Within r²SCAN+rVV10, a rocksalt (RS) AlN supercell with substitutional doping of 2.08 Hf per 100 cations and 2.08 C per 100 anions (zero pressure, one Al47HfCN47 SQS) (remark: the same calculation in HSE06 missed its lab check) is found to have a computed band gap (counting any defect levels) of 4.0 eV.

Within HSE06 ΔSCF on r²SCAN+rVV10 geometries, a Ti atom (bonded to 4 Cl, and to O of the surface) of intact adsorbed TiCl4 on hydroxyl-covered anatase TiO2(001) with a terminal OH density of 4.7 × 10¹⁴ cm⁻² (coverage 0.78 × 10¹⁴ cm⁻²) (remark: its lab check passed, but had no case like this; the real surface's full reconstruction is left out; its calibration, in a metal, may not carry over; a bond of the surface opens; less sure, as electrons probably drifted into a level that the hole pulls down; less sure for a transition metal in a compound) is found to have a core-level Ti 2p3/2 binding energy (from the vacuum level of the adsorbate-free surface, calibrated to one measured line) of 463.77 eV.

Within r²SCAN on HSE06 geometries, a complex of Al incorporated on the Si sublattice and B incorporated on the Si sublattice in sinoite (Si2N2O) (charge +1, spin 3/2, about C1 symmetry, nucleus: B with 1 O at 1.43 Å and 3 N at 1.54 to 1.66 Å, part of the defect, 1.59 Å from the atom with the most spin) (remark: in a test radical the isotropic part was over 25% off the all-electron value) is found to have an isotropic ¹¹B hyperfine coupling a of -12.5 MHz and an axial ¹¹B hyperfine coupling b (A∥ = a + 2b) of 0.52 MHz.

Within r²SCAN-D4 on a saddle from the learned potential OrbMol-v2, the gas-phase oxidative addition CuCp + CH4 → CuH(CH3)Cp (remark: not checked against measurements; DFT didn't confirm this saddle) is found to have a transition-state electronic energy relative to the separated reactants (triplet path) of 234.4 kJ/mol.

the fourth transition state in the aqueous cleavage of the Ge-O bond of Ge(OH)F2-OSiH3 (a cluster model of SiGe's oxide) by F⁻ (3 further explicit waters, etchant at 1 mol/L, associative path; at this point: H transfer) was studied in B3LYP-D4/C-PCM, where its Ge-O distance (bond to the leaving group) equals 1.938 Å and its magnitude of the imaginary frequency equals 241 cm-1.

A complex of the O vacancy and the H interstitial in zircon-type ZrSiO4 (charge 0, spin 1/2, about Cs symmetry, nucleus: Si with 1 H at 1.47 Å and 3 O at 1.61 to 1.62 Å, 3.2 Å from the atom with the most spin) was studied in DD-PBE0 on HSE06 geometries (remark: this charge is never the stable one; the isotropic part lacks core polarization), where its isotropic ²⁹Si hyperfine coupling a equals -225 MHz and its axial ²⁹Si hyperfine coupling b (A∥ = a + 2b) equals -5.87 MHz.

Within HSE, SH-decorated Si dangling bond with three Si back-bonds near the HfSiO4/Si(001) interface (interface 2 (lower Si(001) face in contact with HfSiO4), 0.6 Å into the Si) (remark: one site in one model; shallow levels aren't counted; a lower structure may be missing; its depth differs with its charge) is found to have a stable charge across the gap of Si of 0.00 e.

Within optB88-vdW//rev-vdW-DF2, the surface reaction Al(CH2CHCH2)Cl_ads → AlCl_ads + CH2CHCH2_ads on Ni2Al3(10-11), Al termination (remark: the same calculation in rev-vdW-DF2 missed its lab check) is found to have an activation barrier from the adsorbed reactant of 0.72 eV.

Within r²SCAN, Pd on Al's site in rhombohedral LaAlO3 (R-3c) is found to have a Bader charge of the Pd atom (defect charge +1) of 1.52 e, a Bader charge of the Pd atom (defect charge 0) of 1.28 e, a Bader charge of the Pd atom (defect charge -1) of 1.03 e and a Bader charge of the Pd atom (defect charge -3) of 0.20 e.

Within TASK on r²SCAN+rVV10 geometries, a shorted capacitor of wurtzite Al0.67Sc0.33N (0001) between Mo(110) electrodes (8 cation planes thick, ordered alloy with zigzag chains of the rarer cation, bcc Mo strained to fit the film, abrupt single-domain model, with 1/3 H added for each outermost cation at its top interface, polarized away from the top interface) (remark: not checked against measurements) is found to have a shift of the top interface's electron barrier from the stoichiometric interface's of 0.05 eV.

Within r²SCAN, the Na interstitial in Nb4N3 (No. 139) is found to have a Bader charge of Na of 0.65 e, a magnetic moment of Na of 0 μB, a relaxation volume of 13.5 Å³, a shortest Na-Nb distance of 2.26 Å and a shortest Na-N distance of 2.34 Å.

A complex of Ga incorporated on the Al sublattice and Ti incorporated on the Al sublattice in wurtzite AlN (No. 186) (charge state 0, total spin 1/2, approximate point group C1) was studied in r²SCAN on HSE06 geometries, where its net spin on all the Al atoms equals 0.05 electrons, its net spin on all the Ga atoms equals 0.01 electrons, its net spin on all the N atoms equals 0.09 electrons and its net spin on all the Ti atoms equals 0.85 electrons.

Within ωB97M-V/C-PCM//B3LYP-D4, the cleavage of the Si–N bond of the silicon nitride cluster model SiF3-NHSiH3 by H3PO4 in aqueous solution (explicit solvation by 6 further H2O, 1 mol dm⁻³ etchant, by an associative mechanism) (remark: this method missed its lab check; the change with temperature is unreliable; ωB97M-V's Si-N barriers are far below those from measured etch rates) is found to have a log10 of the Eyring rate per bond in s⁻¹ (80 °C, 1 mol/L of etchant) of 3.6 and a log10 of the Eyring rate per bond in s⁻¹ (160 °C, 1 mol/L of etchant) of 3.6.

RhCl(CO)2(a) → RhCl(CO)(a) + CO(a) on zinc-precovered rhodium (111) at 15.9 Zn nm⁻² (periodic surface cell of 1.01 square nanometres) was studied in harmonic transition-state theory on r²SCAN+rVV10//rev-vdW-DF2 (remark: the same calculation in rev-vdW-DF2 missed its lab check on clean surfaces' barriers; it may split as it lands; the slab's lower magnetic state isn't used; may be too fast, as any rise to the separated fragments isn't counted), where its log10 of the forward rate constant in s⁻¹ (200 °C) equals 3.2, its log10 of the forward rate constant in s⁻¹ (300 °C) equals 4.9 and its log10 of the forward rate constant in s⁻¹ (400 °C) equals 6.0.

Within DD-PBE0 on HSE06 geometries, a complex of Sn incorporated on the Ga sublattice and the F interstitial in alpha-GaN (charge +1, spin 1/2, about C1 symmetry, nucleus: F with 1 Ga at 1.90 Å, 1 N at 2.16 Å and 1 Sn at 2.23 Å, part of the defect, 2.16 Å from the atom with the most spin) is found to have an isotropic ¹⁹F hyperfine coupling a of 313 MHz, an axial ¹⁹F hyperfine coupling b (A∥ = a + 2b) of 120 MHz and a net spin on the atom (in its Voronoi cell) of 0.063 electrons.

Nb in place of one Si atom 5.4 Å below the Sc-terminated ScSi(010) surface (axes c < a < b) was studied in rev-vdW-DF2 (remark: this method missed its lab check on pure metals), where its substitution energy (Nb taken from solid Nb, Si returned to solid Si) equals 3.64 eV.

Within RPBE//rev-vdW-DF2, SiCl3F(a) → SiCl2F(a) + Cl(a) on CoSi2(110)-Co/Si (remark: not checked against measurements) is found to have a reaction energy (each species adsorbed separately) of -0.47 eV.

An N atom (bonded to N and 3 Ti of the surface) of adsorbed atomic N on fully NH-covered TiN(111), with NH on the N sites that continue the bulk lattice (coverage 1.08 × 10¹⁴ cm⁻²) was studied in r²SCAN ΔSCF on r²SCAN+rVV10 geometries (remark: its lab check passed, but had no case like this; an idealized termination; a bond of the surface opens), where its core-level N 1s binding energy (from the Fermi level, calibrated to one measured line) equals 397.47 eV, its core-level N 1s binding-energy shift (relative to the substrate's own line) equals 0.25 eV, its initial-state part of the N 1s shift (relative to the substrate's own line) equals 0.09 eV and its final-state (screening) part of the N 1s shift (relative to the substrate's own line) equals 0.16 eV.

Within harmonic transition-state theory on RPBE//rev-vdW-DF2, the reaction Ru(cyclo[C(C(CH3)2)CHCHC(CH3)CHCH])(chd)* → Ru(chd)* + cyclo[C(C(CH3)2)CHCHC(CH3)CHCH]* on Ru(10-11) (chd: 1,3-cyclohexadiene) (remark: an adsorbate's ring lies on the surface, and has nearly left its metal; the saddle has no imaginary mode on a rigid slab; the barrier may be too low, as DFT didn't follow the whole path) is found to have a log10 of the forward rate constant in s⁻¹ (200 °C) of 7.1, a log10 of the forward rate constant in s⁻¹ (300 °C) of 8.1, a log10 of the forward rate constant in s⁻¹ (400 °C) of 8.8 and a log10 of the backward rate constant in s⁻¹ (300 °C, per site at unit coverages) of 0.8.

Within r²SCAN, an O atom (bonded to 2 In and 1 Zn; 2.86 Å from the defect) at an O vacancy holding one H (charge -1; as H on metal; the missing O was bonded to 3 In; nearest metals In at 1.8 Å, In at 2.3 Å, In at 2.5 Å, Zn at 2.9 Å and Ga at 3.0 Å) in amorphous In-Ga-Zn oxide (In:Ga:Zn = 2:3:1) (remark: not checked against measurements; a learned potential made the glass; metals trap two of the electrons, and in HSE06 such forms are almost never as stable as charge +1; without the cell's charged background, about 0.2 eV higher per unit of positive charge; with the core hole its sign may differ) is found to have an initial-state O 1s binding-energy shift (relative to its element's mean in the defect-free film) of -0.07 eV and an initial-state O 1s binding-energy shift (relative to the same atom without the defect) of 0.35 eV.

Within r²SCAN, a complex of Si incorporated on the Al sublattice and Zn incorporated on the Al sublattice in corundum (Al2O3) (lowest-energy structure taken separately for each charge) (remark: the pair may not be bound; its two charges lie on unlike sites or axes; not checked against measurements) is found to have a transition level above valence band (0/-2) of 6.59 eV, a pressure coefficient of the transition level's height above the valence band (0/-2) of 41 meV/GPa and a pressure coefficient of the transition level's depth below the conduction band (0/-2) of 9 meV/GPa.

an intermediate (IM) formed from ZrCl4 and SiHCl en route to the insertion product Zr(SiHCl2)Cl3 in the gas phase (on the singlet surface but off the reaction path, with the old bonds as well as the new) was studied in ωB97X-D3(BJ), where its entropy at 298 K and 1 bar relative to the separated reactants equals -166.4 J/(mol K), its Zr-H distance (additional bond between the two reactants) equals 2.12 Å, its Zr-H Mayer bond order (additional bond between the two reactants) equals 0.26, its Zr-Cl distance (additional bond between the two reactants) equals 2.63 Å, its Zr-Cl Mayer bond order (additional bond between the two reactants) equals 0.45 and its total Hirshfeld charge on the first reactant's atoms equals -0.09 e.

The Zn vacancy in zincblende ZnSe (total spin moment of 0 μB in the 0 charge state and 1 μB in the -1 charge state, with a metastable structure in the -1 charge state) was studied in HSE (remark: from an extrapolated curve; such values missed their lab check), where its relaxation energy (charge 0, from the geometry of charge -1) equals 0.88 eV.

monoclinic (P21/c) ZrO2 with Ge on 3.12% of the cation sites and Sn on 3.12% of the cation sites (stress-free, one quasi-random Zr30GeSnO64 cell) was studied in r²SCAN+rVV10, where its effective coordination number of Ge equals 5.6, its mean bond length of Ge equals 1.930 Å, its effective coordination number of Zr equals 6.6, its mean bond length of Zr equals 2.137 Å, its effective coordination number of Sn equals 6.2 and its mean bond length of Sn equals 2.096 Å.